First-principles data

Formula; Space group; System; Functional; γ_surf [J m-2]
Heusler ScCu2In; Fm-3m; (100) surface, ending in half a plane of Cu over ScIn; r²SCAN; 1.62
Y2VO4(PO4); I-4m2; (100) surface, ending in O over O and Y2VO4P; r²SCAN; 0.67
Sr2Cu6P5; I4/mmm; (107) surface, ending in Cu over CuP; r²SCAN; 0.59
wurtz-stannite AgCd2GaSe4; -; (110) slab, Ag-terminated, with Se beneath; r2SCAN+rVV10; 0.39
NaPr2OsO6; P21/c, no. 14; (11-3) slab, O-terminated, with 2 O beneath; r²SCAN; 1.19
GaAl7O12; R-3, no. 148; (01-12) slab, terminated by half a plane of O, with 4 O and 4 Al beneath; r²SCAN; 2.25
Ti9O2N4; P-3c1; (11-23) surface, ending in half a plane of O2N4 over 9 Ti; r²SCAN; 2.07
Y8C3N; R-3m; (0001) surface, ending in 4 Y over C3N; r2SCAN+rVV10; 0.96